Simulation summary

r2SCAN+D3(BJ)+SOC gives Bi substituting for S (site 4 of 4) in 6R-TaS2 (space group R3m) (1 in 16) an average DOS within approximately ±0.4 eV of the Fermi level of 0.473 states/eV per atom.

vdW-DF3-opt1 predicts that TaMo15 (space group Pm-3m) has an average DOS within approximately ±0.4 eV of the Fermi level of 0.620 states/eV per atom.

r2SCAN meta-GGA gives tetragonal Al2Ni4TiSc (space group #123) an average DOS within approximately ±0.4 eV of the Fermi level of 0.643 states/eV per atom.

HSE06 hybrid DFT predicts that substitutional Mn on the Fe site (Mn_Fe) in tetragonal Ir7Fe (space group #139) (site fraction 1/4) has an average DOS within approximately ±0.4 eV of the Fermi level of 0.583 states/eV per atom, a spin polarization near E_F of -2.75 % and a maximum atom-resolved spin moment of 4.099 μ_B.

r2SCAN+D3(BJ) predicts that substitutional N on the C site (N_C) (site 2 of 2) in monoclinic NbZr5C6 (space group #12) (site fraction 1/18) has an average DOS within approximately ±0.4 eV of the Fermi level of 0.214 states/eV per atom.

vdW-DF-cx gives a neutral interstitial B atom (B_i) in cubic InIr7 (space group #225) (periodic cell with 32 atoms) an average DOS within approximately ±0.4 eV of the Fermi level of 0.803 states/eV per atom.

DFT (PBEsol) predicts that tetragonal Mn2WMoV12 (space group #139) has an average DOS within approximately ±0.4 eV of the Fermi level of 1.186 states/eV per atom, a shear modulus (VRH average) of 45.41 GPa, a modulus of elasticity (Hill average) of 127.6 GPa, a largest normal-mode wavenumber at the simulation cell's Brillouin-zone center of 317.0 cm⁻¹, a mixing enthalpy with respect to P4/mmm V6MoMn and P4/mmm V6WMn of -0.250 meV/atom and a Poisson's ratio ν_H in the Hill approximation of 0.405.

r2SCAN meta-GGA gives As substituting for Ge in Ti5Ge2Bi (space group Fmmm) (1 in 8) an average DOS within approximately ±0.4 eV of the Fermi level of 0.923 states/eV per atom.

OFR2 gives tetragonal GaRh6Zr (space group #123) an average DOS within approximately ±0.4 eV of the Fermi level of 0.888 states/eV per atom.

r2SCAN meta-GGA gives substitutional Cd on the Sn site (Cd_Sn) in Cu3Au-type SnPt3 (site fraction 1/8) an average DOS within approximately ±0.4 eV of the Fermi level of 0.401 states/eV per atom.

HSE12s predicts that monoclinic In2Cu7FeMg2 (space group #6) (far configuration) has an average DOS within approximately ±0.4 eV of the Fermi level of 0.341 states/eV per atom, a spin polarization near E_F of -2.28 %, a total spin moment m_s of the cell of 5.516 μ_B and a maximum atom-resolved spin moment of 3.114 μ_B.

AM05 predicts that a substitutional Zr atom (Zr_Ag) in face-centered cubic Ag (site fraction 1/27) (remark: doubtful) has an average DOS within approximately ±0.4 eV of the Fermi level of 0.403 states/eV per atom.

r2SCAN meta-GGA predicts that substitutional O on the P site (O_P) (next to 4 Cu and 3 Zr) in triclinic Cu2Zr2P3 (space group #2) (site fraction 1/12) has an average DOS within approximately ±0.4 eV of the Fermi level of 0.349 states/eV per atom.

DFT (PBEsol) predicts that the neutral Al self-interstitial (Al_i) in cubic AlV4Se8 (space group #216) (periodic cell with 26 atoms) has an average DOS within approximately ±0.4 eV of the Fermi level of 0.508 states/eV per atom, a spin polarization near E_F of 6.12 %, a total spin moment m_s of the cell of 4.885 μ_B and a maximum atom-resolved spin moment of 1.068 μ_B.

r2SCAN meta-GGA predicts that a neutral Pd vacancy in YPd2Zn4 (space group P42/mnm) (28-atom cell) has an average DOS within approximately ±0.4 eV of the Fermi level of 0.371 states/eV per atom.

r2SCAN+SOC gives Pt3Cu2Al10 (space group C2/m) (remark: doubtful) an average DOS within approximately ±0.4 eV of the Fermi level of 0.345 states/eV per atom.

r2SCAN+SOC gives triclinic Mo3Zr9Hf3C13F2 (space group #1) (far configuration) an average DOS within approximately ±0.4 eV of the Fermi level of 0.250 states/eV per atom.

r2SCAN+rVV10 gives the neutral Ir self-interstitial (Ir_i) in trigonal Pt2IrY3Mg3 (space group #157) (periodic cell with 27 atoms) an average DOS within approximately ±0.4 eV of the Fermi level of 0.563 states/eV per atom.

DFT (PBEsol) predicts that substitutional In on the Al site (In_Al) in monoclinic AlZnTi3 (space group #15) (site fraction 1/6) has an average DOS within approximately ±0.4 eV of the Fermi level of 0.940 states/eV per atom.

r2SCAN meta-GGA predicts that tetragonal Ni2RuSc5 (space group #140) has an average DOS within approximately ±0.4 eV of the Fermi level of 0.825 states/eV per atom.

DFT (PBEsol) predicts that a neutral Pd monovacancy (V_Pd) in tetragonal CuPdAsO (space group #129) (periodic cell with 32 atoms) has an average DOS within approximately ±0.4 eV of the Fermi level of 0.431 states/eV per atom.

DFT (PBEsol) gives trigonal CdGa2Pd2 (space group #164) an average DOS within approximately ±0.4 eV of the Fermi level of 0.386 states/eV per atom.

r2SCAN meta-GGA gives substitutional As on the Ga site (As_Ga) in GaCr2C MAX phase (site fraction 1/8) an average DOS within approximately ±0.4 eV of the Fermi level of 0.566 states/eV per atom, a spin polarization near E_F of 16.97 %, a total spin moment m_s of the cell of 21.13 μ_B and a maximum atom-resolved spin moment of 2.019 μ_B.

DFT-LDA gives substitutional Sn on the Ge site (Sn_Ge) (site 2 of 3) in trigonal IrGe4 (space group #152) (site fraction 1/24) an average DOS within approximately ±0.4 eV of the Fermi level of 0.237 states/eV per atom.